DFT results

Q: What does a mean-field microkinetic model on optB88-vdW//rev-vdW-DF2 (worse than guessing on published processes) give for Ru-on-Ru(0001) thermal ALD (Ru(EtCp)(dmpd) → HCOOH) (doses: 10 Pa for 2 s then 100 Pa for 10 s, with 5 s purges, dmpd: 2,4-dimethylpentadienyl) (remark: this model missed its lab check; the model has no sink for the precursor's carbon, so any that stays limits growth; no sign that the precursor is stable)?
A: The upper temperature limit of the ALD window (scanned from 50 to 400 °C) is 400 °C.

Q: What does a mean-field microkinetic model on optB88-vdW//rev-vdW-DF2 (worse than guessing on published processes) give for thermal atomic layer deposition of rhodium on Rh(111) from rhodium acetylacetonate (Rh(acac)3) and H₂ (doses: 10 Pa for 2 s then 100 Pa for 10 s, with 5 s purges, acac: acetylacetonate) (remark: this model missed its lab check; the model has no sink for the precursor's carbon, so any that stays limits growth; no sign that the precursor is stable)?
A: The upper temperature limit of the ALD window (scanned from 50 to 400 °C) is 400 °C.

Task: estimate the a mean-field microkinetic model on rev-vdW-DF2 (worse than guessing on published processes) result for thermal ALD of Ir on Ir(111) from Ir(EtCp)(CO)2, then O3, then H2 (doses: 10 Pa for 2 s then 100 Pa for 10 s then 100 Pa for 10 s, with 5 s purges) (remark: this model missed its lab check; the precursor already loosens a ligand as it lands; the model has no sink for the precursor's carbon, so any that stays limits growth; no sign that the precursor is stable; rests on which adsorbates are assumed to crowd each other; the precursor may go on decomposing, so the real window may end far lower; the film may be impure; by-products leave only because the model's crowding weakens their binding).
Answer: upper temperature limit of the ALD window (scanned from 50 to 400 °C) 400 °C

Q: What does a mean-field microkinetic model on rev-vdW-DF2 (worse than guessing on published processes) give for thermal ALD of Mo on Mo(110) from Mo(CH2CHCHCH2)3, then H2O2 (doses: 10 Pa for 2 s then 100 Pa for 10 s, with 5 s purges) (remark: this model missed its lab check; depends on steps whose barriers are unknown; the precursor already loosens a ligand as it lands; the model has no sink for the precursor's carbon, so any that stays limits growth; no sign that the precursor is stable; saturation is unsure, as dense layers rebuild the surface; rests on which adsorbates are assumed to crowd each other; the precursor may go on decomposing, so the real window may end far lower; the film may be impure)?
A: The upper temperature limit of the ALD window (scanned from 50 to 400 °C) is 400 °C.